DFT results

Formula	Symmetry	System	Theory	Remark	Result
the aqueous equilibrium [Ca(NH3)(H2O)7]²⁺ ⇌ [Ca(NH3)(OH)(H2O)4]⁺ + 2 H2O + H⁺	-	-	r2SCAN-D4/SMD//B3LYP-D4 with no outer waters and a literature proton hydration energy	the same calculation in ωB97M-V/SMD missed its lab check; the method's mean absolute error on like measurements is 4.0 log units	−log K$_a$ at 25 °C 14.9
α-gallium(III) oxide	R$\bar{3}$c	hydrogen replacing oxygen ($\mathrm{H_{O}}$), +1 charge state, 1 × 10²⁰ defects per cm³, excluding scattering by free carriers, isotropic average	PBEsol (partly with r2SCAN force constants) + T-matrix and Boltzmann transport	the same calculation in r2SCAN missed its lab check on dopants that give free carriers	phonon thermal conductivity at 300 K with the defect's mass mismatch but unchanged force constants 15.2 W/(m·K)
gas-phase reaction [InMe2(vinyl)]2 → 2 InMe2(vinyl)	-	-	a collision-limit estimate on PBE0-D3(BJ)	not checked against measurements	log10(k∞,max/s⁻¹) at 200 °C 10.7; log10(k∞,max/s⁻¹) at 300 °C 12.2
gas-phase reaction AlMe2Cl(PMe3) → AlMe2Cl + PMe3	-	-	a collision-limit estimate on r2SCAN-D4//PBE0-D3(BJ)	not checked against measurements	log10(k∞,max/s⁻¹) at 200 °C 6.2; log10(k∞,max/s⁻¹) at 300 °C 8.3; log10(k∞,max/s⁻¹) at 400 °C 9.8
otherwise clean GaAs(111)A-2×2	-	reaction H* + H* → H2(g) (recombinative desorption) at two bonded surface atoms (Ga-H and As-H), 1.66 nm² cell	RPBE//r2SCAN+rVV10	r2SCAN+rVV10 missed its lab check on barriers; a higher saddle may lie on the way	activation barrier 1.23 eV; activation energy of the reverse reaction starting from the adsorbed products 1.64 eV
β-Si$_3$N$_4$(0001) with 6.0 OH/nm² and 6.0 NH/nm²	-	acetylacetone (enol) adsorbed, 1.50 nm² surface unit cell	transition-state theory on ωB97M-V//r2SCAN+rVV10	not checked against measurements; the slab has a lower form	Arrhenius activation energy for molecular desorption (250 °C) 0.73 eV; common logarithm of k$_{des}$ in s⁻¹ for the molecularly adsorbed species leaving intact at 150 °C 8.4; common logarithm of k$_{des}$ in s⁻¹ for the molecularly adsorbed species leaving intact at 250 °C 10.1; common logarithm of k$_{des}$ in s⁻¹ for the molecularly adsorbed species leaving intact at 350 °C 11.2; common logarithm of k$_{des}$ in s⁻¹ for the molecularly adsorbed species leaving intact at 450 °C 12.0
the reaction BF3* → BF2* + F* on Mo(111)	-	-	rev-vdW-DF2	not checked against measurements	reaction energy with each species adsorbed separately 0.18 eV
gaseous Ru(OH)4	-	name: tetrahydroxoruthenium	ωB97X-D3(BJ)	-	shortest distance from the central ruthenium atom to a ligand oxygen atom 1.818 Å; longest centre–ligand distance r$_{max}$(Ru–O) 1.942 Å; narrowest O–Ru–O angle 89 °; widest angle at ruthenium between two Ru–O bonds 120 °
In-Ga-Zn oxide (amorphous, 2:1:1 metal atomic ratio)	-	In atom (bonded to 6 O; 2.46 Å from the defect) at an O vacancy (charge +2; the missing O was bonded to 3 In; nearest metals In at 2.2 Å, In at 2.5 Å, Ga at 2.7 Å, Zn at 2.7 Å and Zn at 2.8 Å)	r2SCAN meta-GGA	such values missed their lab check, which had only other elements; a learned potential made the glass; includes a lasting rearrangement of the glass	C_Q(¹¹⁵In) 213 MHz; asymmetry parameter η of the electric field gradient tensor 0.76
pyridine adsorbed on Si(100)-(2×1), with one Cl on each dimer atom	-	coverage 0.85 × 10¹⁴ cm⁻², molecular state	CCSD(T)-corrected RPA+rSE//r2SCAN+rVV10	not checked against measurements	adsorption energy E$_{ads}$ (negative = exothermic) -0.30 eV
a free-standing (110) film of 8 cation layers cut from polar orthorhombic (Pca21) HfO2	-	polar axis c, with 1 × (O added as a peroxide) on each face per 36 Å² cell	one-shot HSE06 on r2SCAN+rVV10 orbitals and geometries	not checked against measurements	surface energy per unit area (mean of both faces, relative to the crystal and free O2 at 0 K) 1.73 J/m^2; total energy referenced to the bulk monoclinic (P21/c) crystal and isolated O$_2$ molecules at T = 0 K 564.7 meV per cation; bulk energy difference ΔE, parent phase minus monoclinic (P21/c) phase 71.9 meV per cation; peroxide formation energy per added O, referenced to the clean slab and O$_2$ (negative = exothermic) 0.135 eV; ionization potential change ΔI compared with the bare slab (bulk valence band top to vacuum level, both faces averaged) 1.41 eV
low-density amorphous structure of InGaZnO$_4$ at 5.24 grams per cubic centimetre	-	O atom (bonded to 2 In and 1 Zn; 3.64 Å from the defect) at interstitial H (charge -1; as a hydroxyl; nearest metals Ga at 2.4 Å, Zn at 2.5 Å, Ga at 3.1 Å, Ga at 3.6 Å and Zn at 3.6 Å)	LAK on r2SCAN geometries	such values missed their lab check; a learned potential made the glass; it may ionize in a larger cell; metals trap two of the electrons, and in HSE06 such forms are almost never as stable as charge +1; includes a lasting rearrangement of the glass	¹⁷O C_Q 4.24 MHz
the reaction Ru(CH2CHCHCH2)(PhEt)* → Ru(PhEt)* + CH2CHCHCH2* on Ru(10-11)	-	PhEt: ethylbenzene	harmonic transition-state theory on rev-vdW-DF2	this method missed its lab check on barriers; the barrier may be far too high, as the path may not begin at the reactant's lowest pose; the saddle is mainly another motion than the bond's breaking	200 °C forward rate constant, log10(k/s⁻¹) 7.7; 300 °C forward rate constant, log10(k/s⁻¹) 8.8; 400 °C forward rate constant, log10(k/s⁻¹) 9.5; log10(k$_{rev}$/s⁻¹) at 300 °C, per site at unit coverages 8.1; reactive sticking coefficient at 300 °C (log10) 0.0
two-Si-backed N dangling-bond trap near the Si$_2$N$_2$O-on-Si(001) interface	-	z = 4.7 Å into amorphous Si$_2$N$_2$O, with z = 0 at interface 2	TASK	one site in one model; one charge is only metastable; the same calculation in HSE06 missed its lab check	thermodynamic charge-state transition energy (0/-1) from the top of the silicon valence band -0.74 eV
polar orthorhombic (Pca21) Hf$_{0.5}$Zr$_{0.5}$O$_2$ with In on 3.12% of the cation sites and Ta on 3.12% of the cation sites	-	zero pressure, one Hf$_{15}$Zr$_{15}$InTaO$_{64}$ SQS	DFT (PBEsol)	not checked against measurements	a-axis lattice constant 5.243 Å; unit-cell parameter b 5.032 Å; c-axis length 5.057 Å
Ir adatom (single) on Ir(111), top layer Ir_3Al in composition	-	-	transition-state theory on r2SCAN+rVV10	not checked against measurements; the added element's arrangement is assumed	hop frequency per pathway in the easiest direction at 25 °C 4.8e+06 s⁻¹; hop frequency per pathway in the easiest direction at 100 °C 6.8e+07 s⁻¹; hop frequency per pathway in the easiest direction at 250 °C 1.4e+09 s⁻¹; hop frequency per pathway in the easiest direction at 400 °C 7.3e+09 s⁻¹
Ti$_2$AlC MAX phase	-	-	RPBE	not checked against measurements	Sharvin conductance per unit area through the (0001) plane 0.172 ×10¹⁵ S/m²; Sharvin conductance per unit area through the (10$\bar{1}$0) plane 0.524 ×10¹⁵ S/m²; Sharvin conductance per unit area through the (11$\bar{2}$0) plane 0.500 ×10¹⁵ S/m²; Sharvin conductance per unit area through the (10$\bar{1}$1) plane 0.520 ×10¹⁵ S/m²; ballistic conductance per area, mean over all planes 0.435 ×10¹⁵ S/m²
surface reaction Rh(PF$_3$)$_3$_ads → Rh(PF$_3$)$_2$_ads + PF$_3$_ads over Rh(111)	-	-	harmonic transition-state theory on rev-vdW-DF2	this method missed its lab check on barriers; the path may not begin at the reactant's pose; no saddle, as the path falls straight to the products	log10(k$_{rev}$/s⁻¹) at 300 °C, per site at unit coverages 10.6
TiCl$_4$ bound to hydroxylated bixbyite-phase Y$_2$O$_3$(111), areal density of bridging OH 3.1/nm²	-	coverage 0.52 × 10¹⁴ cm⁻², molecular state	HSE06-D3//r2SCAN+rVV10	not checked against measurements; at best metastable, as a reacted form is lower in r2SCAN+rVV10	adsorption energy E$_{ads}$ (negative = exothermic) -3.69 eV
the 180° domain wall on (010) in polar orthorhombic (Pca21) Hf0.5Zr0.5O2	-	with the tetragonal pattern kept and the polar layers shifted by half a cell, cations ordered in planes that alternate along b	r2SCAN meta-GGA	not checked against measurements	domain wall energy density 320.3 mJ/m²; energy barrier for collective wall migration by one step (O remains in its cation tetrahedron) 58.6 mJ/m²; change in polarization across the wall, with oxygen staying in its cation tetrahedron 104.1 μC/cm²
amorphous Al$_2$O$_3$ with 7.2 OH/nm²	-	reaction O-H* + MoCp2H2 → O-MoH2(C5H5)* + CpH (MoCp2H2 = bis(cyclopentadienyl)dihydridomolybdenum) at a full inhibitor layer of acetylacetone (enol) (bound by Hacac + OH* → C5H7O2* + H2O; 3.6 per nm²), 1.11 nm² surface unit cell	HSE06-D3(BJ)//r2SCAN+rVV10	not checked against measurements; from a constrained structure, not a true saddle; one patch of a glass that a learned potential made; the slab has a lower form	E$_{TS}$ relative to the separated reactants 4.46 eV; energy barrier with respect to the adsorbed state 5.13 eV; shift of the transition-state energy by the inhibitor, inhibited less uninhibited surface, each at its best site 3.81 eV
gaseous TiCpBr2	-	name: dibromo(cyclopentadienyl)titanium	PBE0-D3(BJ)//ωB97X-D3(BJ)	not checked against measurements	ionisation energy (vertical) 7.74 eV; IP_ad 7.65 eV; EA (vertical) 1.33 eV; adiabatic electron affinity EA_ad 1.63 eV; vertical detachment energy (VDE) of the anion 1.88 eV
gas-phase dissociative electron attachment e⁻ + Ga(C5Me5)Me2 → GaMe2 + C5Me5⁻	-	-	PBE0-D3(BJ)//ωB97X-D3(BJ)	not checked against measurements	minimum energy thermochemically required for the reaction at 0 K 1.40 eV
metathesis reaction ZnCl$_2$ + Al(CH$_3$)$_3$ → Zn(CH$_3$)Cl + Al(CH$_3$)$_2$Cl in the gas phase	-	-	r2SCAN-D4//ωB97X-D3(BJ)	not checked against measurements	reaction enthalpy ΔH$_r$ (298 K) -52.9 kJ/mol